Relaxed structures from a DFT study of Ge on Si's site at the C core of the Lomer edge dislocation in SiC (F-43m)

They can include metastable forms and reference structures, such as a clean host or a free molecule. Learned potentials proposed many of the starting structures, and made any amorphous part.

The defect in the dipole's cell (C280GeSi279, charge -2), relaxed in r2SCAN:
560
Lattice="15.3561 -15.482 -1.5404 15.3562 15.482 1.5401 0 0 12.3218" pbc="T T T"
Si 15.314 -13.819 0
C 13.916 -12.651 0.001
C 16.969 -12.725 0.001
Si 15.752 -9.395 0.002
Si 18.832 -9.444 0.002
Si 12.739 -9.318 0.001
Si 9.728 -9.205 0.001
C 20.433 -8.357 0.001
C 14.278 -8.264 0.001
C 17.316 -8.306 0.002
C 8.186 -8.193 0.001
C 11.27 -8.206 0.001
Si 6.648 -5.16 0
Si 9.728 -5.159 0
Si 12.74 -5.069 0
Si 15.739 -4.989 0.001
Si 18.826 -4.953 0.002
Si 21.964 -4.893 0.004
Si 25.115 -4.893 0.002
C 8.188 -4.177 0
C 5.177 -4.058 0.001
C 11.199 -4.058 0
C 14.169 -3.907 0
C 17.22 -3.862 0.001
C 20.342 -3.795 0.002
C 26.748 -3.803 0.006
C 23.538 -3.706 0.006
Si 7.04 -1.038 0
Si 9.341 -1.037 -0.001
Si 4.178 -0.676 0.001
Si 12.205 -0.676 -0.001
Si 1.124 -0.583 0
Si 15.256 -0.584 0
Si 18.357 -0.521 0.001
Si 28.729 -0.517 0
Si 21.549 -0.373 0.001
Si 25.528 -0.376 0.014
C 15.066 -14.905 1.541
Si 14.075 -11.563 1.541
Si 17.125 -11.631 1.541
C 18.76 -10.563 1.542
C 15.665 -10.489 1.541
C 12.677 -10.374 1.541
Si 8.187 -7.181 1.541
Si 11.275 -7.184 1.54
Si 14.291 -7.194 1.541
Si 17.33 -7.191 1.542
Si 20.436 -7.205 1.542
Si 23.541 -7.21 1.541
C 6.639 -6.175 1.541
C 9.735 -6.175 1.54
C 12.779 -6.118 1.54
C 15.791 -6.083 1.541
C 18.87 -6.078 1.542
C 21.987 -6.044 1.542
Si 8.189 -3.173 1.54
Si 5.25 -3.015 1.541
Si 11.129 -3.014 1.54
Si 14.047 -2.82 1.541
Si 17.101 -2.757 1.542
Si 20.256 -2.667 1.542
Si 26.827 -2.671 1.542
Si 23.536 -2.542 1.543
C 6.772 -2.049 1.541
C 9.605 -2.049 1.54
C 3.929 -1.758 1.541
C 12.451 -1.759 1.54
C 15.472 -1.672 1.54
C 18.567 -1.615 1.541
C 28.525 -1.612 1.54
C 21.776 -1.484 1.542
C 25.312 -1.484 1.549
Si 6.237 1.436 1.541
Si 10.146 1.433 1.539
Si 3.049 1.598 1.541
Si 13.329 1.597 1.539
Si 16.415 1.66 1.54
Si 19.433 1.757 1.541
Si 27.649 1.758 1.541
Si 22.251 2.083 1.542
Si 24.83 2.084 1.541
C 8.185 2.408 1.54
C 4.779 2.653 1.542
C 11.597 2.655 1.538
C 14.763 2.758 1.538
C 17.813 2.83 1.539
C 20.699 3.048 1.541
C 26.385 3.049 1.541
C 23.541 3.322 1.541
Si 6.623 5.941 1.541
Si 9.751 5.939 1.539
Si 12.898 6.035 1.538
Si 15.978 6.083 1.539
Si 18.988 6.162 1.541
Si 21.998 6.277 1.542
C 8.187 7.105 1.54
C 11.297 7.126 1.539
C 14.414 7.177 1.539
C 17.451 7.218 1.54
C 20.457 7.277 1.542
Si 18.993 10.411 1.541
Si 12.906 10.524 1.543
Si 15.995 10.492 1.54
C 14.513 11.621 1.541
C 17.565 11.576 1.541
Si 15.314 -13.819 3.081
C 13.916 -12.651 3.081
C 16.969 -12.725 3.081
Si 15.752 -9.395 3.081
Si 18.831 -9.445 3.082
Si 12.739 -9.318 3.08
Si 9.728 -9.205 3.08
C 20.432 -8.358 3.081
C 14.278 -8.264 3.081
C 17.316 -8.306 3.081
C 8.186 -8.193 3.08
C 11.27 -8.206 3.08
Si 6.648 -5.16 3.081
Si 9.728 -5.159 3.081
Si 12.74 -5.069 3.081
Si 15.739 -4.989 3.082
Si 18.826 -4.953 3.082
Si 21.965 -4.892 3.082
Si 25.115 -4.891 3.08
C 8.188 -4.177 3.081
C 5.177 -4.058 3.081
C 11.199 -4.058 3.08
C 14.169 -3.907 3.081
C 17.22 -3.862 3.081
C 20.342 -3.795 3.082
C 26.745 -3.796 3.08
C 23.541 -3.701 3.081
Si 7.04 -1.038 3.081
Si 9.341 -1.037 3.08
Si 4.178 -0.676 3.081
Si 12.205 -0.676 3.08
Si 1.123 -0.583 3.081
Si 15.256 -0.584 3.081
Si 18.357 -0.521 3.082
Si 28.729 -0.518 3.081
Si 21.549 -0.373 3.082
Si 25.532 -0.372 3.081
C 5.896 0.376 3.082
C 10.482 0.375 3.079
C 2.798 0.515 3.082
C 13.581 0.515 3.079
C 16.667 0.576 3.08
C 19.761 0.673 3.08
C 27.327 0.675 3.081
C 22.722 1.067 3.082
C 24.362 1.068 3.081
Si 8.187 3.579 3.08
Si 4.909 3.761 3.082
Si 11.467 3.761 3.078
Si 14.605 3.849 3.079
Si 17.653 3.915 3.08
Si 20.604 4.097 3.081
Si 26.478 4.1 3.081
Si 23.541 4.287 3.081
C 6.595 4.779 3.081
C 9.777 4.778 3.079
C 12.969 4.92 3.078
C 16.064 4.993 3.079
C 19.051 5.108 3.081
C 22.01 5.27 3.081
C 25.072 5.27 3.081
Si 11.292 8.275 3.08
Si 14.402 8.287 3.08
Si 17.44 8.286 3.081
Si 20.455 8.297 3.081
C 9.741 9.439 3.081
C 12.862 9.402 3.081
C 15.94 9.4 3.08
C 18.951 9.366 3.081
Si 14.631 12.723 3.08
Si 17.688 12.662 3.081
C 16.264 13.812 3.081
C 15.067 -14.904 4.622
Si 14.078 -11.56 4.619
Si 17.126 -11.63 4.621
C 18.761 -10.563 4.622
C 15.667 -10.488 4.621
C 12.678 -10.373 4.62
Si 8.187 -7.182 4.621
Si 11.274 -7.185 4.621
Si 14.291 -7.194 4.621
Si 17.329 -7.191 4.622
Si 20.436 -7.205 4.621
Si 23.541 -7.21 4.62
C 6.639 -6.176 4.621
C 9.735 -6.176 4.621
C 12.779 -6.118 4.621
C 15.791 -6.084 4.622
C 18.87 -6.078 4.622
C 21.987 -6.045 4.62
Si 8.189 -3.173 4.621
Si 5.25 -3.015 4.621
Si 11.129 -3.014 4.62
Si 14.047 -2.82 4.621
Si 17.101 -2.757 4.622
Si 20.256 -2.667 4.623
Si 26.827 -2.671 4.618
Si 23.536 -2.542 4.619
C 6.772 -2.049 4.621
C 9.605 -2.049 4.62
C 3.929 -1.758 4.621
C 12.451 -1.759 4.62
C 15.472 -1.672 4.621
C 18.567 -1.615 4.622
C 28.525 -1.612 4.621
C 21.776 -1.484 4.622
C 25.312 -1.484 4.613
Si 6.237 1.436 4.621
Si 10.146 1.433 4.62
Si 3.049 1.598 4.622
Si 13.329 1.597 4.619
Si 16.415 1.66 4.62
Si 19.433 1.757 4.621
Si 27.649 1.758 4.621
Si 22.251 2.083 4.622
Si 24.83 2.084 4.621
C 8.185 2.408 4.62
C 4.779 2.653 4.622
C 11.597 2.655 4.618
C 14.763 2.758 4.619
C 17.813 2.83 4.62
C 20.699 3.048 4.622
C 26.385 3.049 4.621
C 23.541 3.322 4.621
Si 6.623 5.94 4.621
Si 9.751 5.938 4.62
Si 12.899 6.035 4.619
Si 15.978 6.082 4.62
Si 18.988 6.162 4.62
Si 21.998 6.277 4.62
C 8.187 7.104 4.62
C 11.297 7.124 4.619
C 14.415 7.175 4.619
C 17.451 7.218 4.62
C 20.457 7.277 4.62
Si 18.993 10.411 4.621
Si 12.905 10.527 4.62
Si 15.994 10.492 4.62
C 14.513 11.622 4.621
C 17.564 11.577 4.621
Si 25.528 -0.376 6.148
Si 15.319 -13.817 6.161
C 16.972 -12.724 6.162
C 13.924 -12.644 6.158
Si 15.752 -9.395 6.161
Si 18.832 -9.444 6.162
Si 12.739 -9.318 6.161
Si 9.728 -9.207 6.161
C 20.433 -8.357 6.162
C 14.278 -8.265 6.161
C 17.316 -8.306 6.162
C 8.186 -8.194 6.161
C 11.27 -8.207 6.161
Si 6.648 -5.16 6.161
Si 9.728 -5.16 6.161
Si 12.74 -5.07 6.161
Si 15.739 -4.989 6.162
Si 18.826 -4.953 6.162
Si 21.964 -4.893 6.159
Si 25.115 -4.893 6.158
C 8.188 -4.177 6.161
C 5.177 -4.058 6.162
C 11.199 -4.059 6.161
C 14.169 -3.907 6.161
C 17.22 -3.862 6.162
C 20.342 -3.795 6.162
C 26.748 -3.803 6.154
C 23.538 -3.706 6.156
Si 7.04 -1.038 6.161
Si 9.341 -1.037 6.16
Si 4.178 -0.676 6.162
Si 12.205 -0.676 6.16
Si 1.124 -0.583 6.162
Si 15.256 -0.584 6.161
Si 18.357 -0.521 6.162
Si 28.729 -0.517 6.161
Si 21.549 -0.373 6.162
C 5.897 0.376 6.162
C 10.482 0.375 6.16
C 2.798 0.515 6.162
C 13.581 0.515 6.159
C 16.667 0.576 6.16
C 19.76 0.674 6.161
C 27.327 0.675 6.162
C 22.722 1.068 6.162
C 24.362 1.067 6.163
Si 8.187 3.579 6.16
Si 4.91 3.762 6.162
Si 11.467 3.761 6.159
Si 14.605 3.849 6.159
Si 17.652 3.915 6.16
Si 20.602 4.099 6.16
Si 26.478 4.102 6.16
Si 23.538 4.292 6.158
C 6.595 4.779 6.162
C 9.777 4.778 6.16
C 12.969 4.92 6.159
C 16.064 4.993 6.16
C 19.049 5.109 6.16
C 22.008 5.273 6.159
C 25.072 5.271 6.16
Si 11.292 8.275 6.159
Si 14.402 8.287 6.159
Si 17.44 8.286 6.161
Si 20.455 8.296 6.161
C 9.741 9.439 6.159
C 12.862 9.402 6.158
C 15.941 9.4 6.16
C 18.951 9.365 6.161
Si 14.631 12.723 6.161
Si 17.688 12.662 6.161
C 16.264 13.812 6.161
C 25.299 -1.529 7.643
C 15.079 -14.903 7.702
Si 14.078 -11.56 7.702
Si 17.127 -11.63 7.702
C 18.761 -10.563 7.703
C 15.667 -10.488 7.702
C 12.678 -10.373 7.701
Si 8.187 -7.182 7.702
Si 11.274 -7.185 7.701
Si 14.291 -7.194 7.702
Si 17.33 -7.191 7.703
Si 20.436 -7.204 7.702
Si 23.542 -7.209 7.701
C 6.639 -6.176 7.702
C 9.734 -6.176 7.701
C 12.779 -6.118 7.701
C 15.791 -6.084 7.702
C 18.87 -6.078 7.703
C 21.988 -6.043 7.702
Si 8.19 -3.173 7.701
Si 5.25 -3.015 7.702
Si 11.13 -3.014 7.701
Si 14.047 -2.82 7.702
Si 17.101 -2.757 7.703
Si 20.256 -2.666 7.703
Si 26.827 -2.682 7.69
Si 23.535 -2.551 7.693
C 6.772 -2.049 7.702
C 9.606 -2.049 7.7
C 3.929 -1.758 7.702
C 12.451 -1.759 7.701
C 15.472 -1.672 7.701
C 18.567 -1.615 7.702
C 28.523 -1.612 7.701
C 21.777 -1.484 7.702
Si 6.239 1.436 7.702
Si 10.146 1.433 7.7
Si 3.052 1.599 7.702
Si 13.329 1.597 7.7
Si 16.414 1.66 7.701
Si 19.432 1.757 7.701
Si 27.661 1.771 7.695
Si 22.246 2.089 7.699
Si 24.825 2.096 7.696
C 8.185 2.408 7.701
C 4.781 2.653 7.703
C 11.597 2.655 7.699
C 14.762 2.758 7.699
C 17.812 2.831 7.7
C 20.694 3.051 7.7
C 26.386 3.05 7.7
C 23.535 3.33 7.697
Si 6.623 5.941 7.702
Si 9.751 5.939 7.7
Si 12.898 6.035 7.699
Si 15.978 6.083 7.7
Si 18.988 6.162 7.701
Si 21.998 6.275 7.701
C 8.187 7.105 7.701
C 11.297 7.126 7.7
C 14.414 7.177 7.7
C 17.451 7.218 7.701
C 20.457 7.276 7.702
Si 18.994 10.411 7.702
Si 12.907 10.524 7.697
Si 15.995 10.492 7.701
C 14.513 11.621 7.701
C 17.565 11.576 7.701
Si 15.319 -13.817 9.242
C 16.972 -12.724 9.243
C 13.924 -12.644 9.245
Si 15.752 -9.395 9.243
Si 18.832 -9.444 9.243
Si 12.739 -9.318 9.242
Si 9.728 -9.207 9.242
C 20.433 -8.357 9.242
C 14.278 -8.265 9.242
C 17.316 -8.306 9.243
C 8.186 -8.194 9.242
C 11.27 -8.207 9.242
Si 6.648 -5.16 9.242
Si 9.728 -5.16 9.241
Si 12.74 -5.07 9.241
Si 15.739 -4.989 9.242
Si 18.826 -4.953 9.243
Si 21.965 -4.891 9.242
Si 25.114 -4.89 9.241
C 8.188 -4.177 9.241
C 5.177 -4.058 9.242
C 11.199 -4.059 9.241
C 14.169 -3.907 9.242
C 17.22 -3.862 9.242
C 20.342 -3.795 9.243
C 26.743 -3.793 9.241
C 23.541 -3.7 9.242
Si 7.041 -1.038 9.242
Si 9.341 -1.037 9.241
Si 4.181 -0.676 9.242
Si 12.205 -0.676 9.241
Si 1.131 -0.582 9.242
Si 15.256 -0.584 9.241
Si 18.357 -0.521 9.242
Si 28.749 -0.516 9.241
Si 21.551 -0.37 9.243
Ge 25.545 -0.38 9.242
C 5.899 0.376 9.242
C 10.482 0.375 9.24
C 2.803 0.515 9.243
C 13.581 0.515 9.239
C 16.667 0.576 9.241
C 19.76 0.674 9.241
C 27.391 0.712 9.242
C 22.711 1.081 9.242
C 24.335 1.119 9.242
Si 8.188 3.579 9.241
Si 4.91 3.762 9.243
Si 11.467 3.762 9.239
Si 14.605 3.849 9.24
Si 17.651 3.915 9.241
Si 20.602 4.099 9.242
Si 26.478 4.101 9.241
Si 23.538 4.289 9.242
C 6.596 4.78 9.242
C 9.777 4.779 9.24
C 12.969 4.921 9.239
C 16.064 4.993 9.24
C 19.049 5.109 9.242
C 22.008 5.271 9.242
C 25.072 5.27 9.242
Si 11.292 8.277 9.24
Si 14.401 8.288 9.24
Si 17.439 8.286 9.241
Si 20.455 8.296 9.242
C 9.741 9.441 9.241
C 12.861 9.405 9.24
C 15.94 9.4 9.241
C 18.951 9.365 9.242
Si 14.63 12.723 9.241
Si 17.688 12.661 9.241
C 16.265 13.812 9.242
C 15.067 -14.904 10.782
Si 14.078 -11.56 10.784
Si 17.127 -11.63 10.783
C 18.761 -10.563 10.783
C 15.667 -10.488 10.784
C 12.678 -10.373 10.783
Si 8.187 -7.182 10.782
Si 11.274 -7.185 10.782
Si 14.291 -7.194 10.782
Si 17.33 -7.191 10.783
Si 20.436 -7.204 10.783
Si 23.542 -7.209 10.782
C 6.639 -6.176 10.782
C 9.735 -6.176 10.782
C 12.779 -6.118 10.782
C 15.791 -6.084 10.783
C 18.87 -6.078 10.783
C 21.988 -6.043 10.783
Si 8.19 -3.173 10.782
Si 5.25 -3.015 10.782
Si 11.13 -3.014 10.781
Si 14.047 -2.82 10.782
Si 17.101 -2.757 10.783
Si 20.257 -2.666 10.783
Si 26.827 -2.682 10.792
Si 23.535 -2.55 10.792
C 6.772 -2.049 10.782
C 9.606 -2.049 10.781
C 3.929 -1.758 10.782
C 12.451 -1.759 10.781
C 15.472 -1.672 10.782
C 18.567 -1.615 10.782
C 28.523 -1.612 10.781
C 21.777 -1.484 10.783
C 25.3 -1.529 10.84
Si 6.239 1.436 10.782
Si 10.146 1.433 10.78
Si 3.052 1.599 10.783
Si 13.329 1.597 10.78
Si 16.414 1.66 10.781
Si 19.432 1.757 10.782
Si 27.661 1.771 10.788
Si 22.246 2.089 10.786
Si 24.825 2.096 10.788
C 8.185 2.408 10.781
C 4.781 2.653 10.783
C 11.597 2.655 10.779
C 14.762 2.758 10.78
C 17.812 2.831 10.781
C 20.694 3.051 10.784
C 26.386 3.05 10.783
C 23.535 3.33 10.788
Si 6.623 5.941 10.782
Si 9.751 5.939 10.781
Si 12.898 6.035 10.78
Si 15.978 6.083 10.781
Si 18.988 6.162 10.782
Si 21.998 6.275 10.783
C 8.187 7.106 10.782
C 11.297 7.126 10.78
C 14.414 7.177 10.78
C 17.451 7.218 10.782
C 20.457 7.276 10.782
Si 18.993 10.411 10.782
Si 12.904 10.529 10.781
Si 15.994 10.492 10.781
C 14.513 11.622 10.782
C 17.564 11.576 10.782
C 5.897 0.376 12.323
C 10.482 0.375 12.32
C 2.798 0.515 12.323
C 13.581 0.515 12.32
C 16.667 0.576 12.321
C 19.76 0.674 12.322
C 27.327 0.675 12.322
C 22.722 1.068 12.323
C 24.361 1.067 12.321
Si 8.188 3.579 12.322
Si 4.91 3.762 12.323
Si 11.467 3.762 12.32
Si 14.605 3.849 12.32
Si 17.652 3.915 12.321
Si 20.602 4.1 12.324
Si 26.478 4.102 12.323
Si 23.538 4.292 12.326
C 6.595 4.78 12.323
C 9.777 4.779 12.32
C 12.969 4.92 12.32
C 16.064 4.993 12.32
C 19.049 5.109 12.323
C 22.008 5.273 12.325
C 25.072 5.271 12.323
Si 11.292 8.277 12.321
Si 14.401 8.288 12.321
Si 17.439 8.286 12.322
Si 20.455 8.296 12.323
C 9.741 9.441 12.322
C 12.861 9.405 12.321
C 15.94 9.4 12.322
C 18.951 9.365 12.322
Si 14.631 12.723 12.322
Si 17.688 12.661 12.322
C 16.265 13.812 12.322
